- ordered Ta₀.₅Nb₀.₅C [R3̄m], neutral H at an interstitial site (Hᵢ), 28-atom cell: PBEsol density of states within about 0.4 eV of the Fermi level 0.313 states/eV per atom
- AuInSn [I4mm]: PBE density of states within about 0.2 eV of the Fermi level 0.532 states/eV per atom, mean Fermi velocity 9.455 10⁵ m/s
- rock-salt BaTe [Fm-3m], (110) surface, 10.0 Å film: PBE surface energy 0.48 J/m²
- AlCoRu (100) [I4mm], 5.7 Å film: PBEsol (remark: doubtful) net moment 0.36 μB per atom